| formula | system | theory | remark | result |
|---|---|---|---|---|
| amorphous In-Ga-O with In:Ga = 1:5 | In atom (bonded to 5 O; 3.12 Å from the defect) at interstitial H (charge -1; as a hydroxyl; nearest metals Ga at 2.6 Å, Ga at 2.7 Å, Ga at 2.8 Å, Ga at 2.9 Å and Ga at 3.0 Å) | LAK on r2SCAN geometries | such values missed their lab check, which had only other elements; a learned potential made the glass; metals trap two of the electrons, and in HSE06 such forms are almost never as stable as charge +1; includes a lasting rearrangement of the glass | quadrupole coupling constant C_Q of ¹¹⁵In -149 MHz |
| amorphous In-Ga oxide (In:Ga = 2:1) | In atom (bonded to 5 O; to 6 O without the defect; 2.87 Å from the defect) at interstitial H (charge -1; as a hydroxyl; nearest metals In at 2.6 Å, In at 2.6 Å, In at 2.6 Å, Ga at 2.8 Å and In at 2.9 Å) | r2SCAN | such values missed their lab check, which had only other elements; a learned potential made the glass; it may ionize in a larger cell; metals trap two of the electrons, and in HSE06 such forms are almost never as stable as charge +1 | quadrupole coupling constant C_Q of ¹¹⁵In 240 MHz; quadrupole asymmetry parameter η 0.25 |
| amorphous In-Zn-O with In:Zn = 5:1 | In atom (bonded to 6 O; 3.35 Å from the defect) at an O vacancy with one H 4.1 Å away (charge +1; as H on metal; the missing O was bonded to 4 In; the metals nearest to the vacant site are In at 2.2 Å, In at 2.3 Å, In at 2.5 Å, In at 2.7 Å and Zn at 2.9 Å) | r2SCAN | such values missed their lab check, which had only other elements; a learned potential made the glass | quadrupole coupling constant C_Q of ¹¹⁵In 175 MHz; quadrupole asymmetry parameter η 0.85 |
| amorphous InGaZnO_x (In/Ga/Zn molar ratio 1/1/2) | In atom (with a share of the trapped electrons; neighbours O at 2.15, 2.25, 2.26, 2.26 and 2.47 Å; nearest metal Zn at 2.60 Å; 4.14 Å from the defect) at interstitial H (charge -1; as a hydroxyl; nearest metals Zn at 2.5 Å, Zn at 2.5 Å, Zn at 2.7 Å, Ga at 2.8 Å and In at 3.1 Å) | HSE06 on r2SCAN geometries | such values missed their lab check, which had only other elements; a learned potential made the glass; it may ionize in a larger cell; metals trap two of the electrons, and in HSE06 such forms are almost never as stable as charge +1; includes a lasting rearrangement of the glass | quadrupole coupling constant C_Q of ¹¹⁵In 93 MHz; quadrupole asymmetry parameter η 0.74 |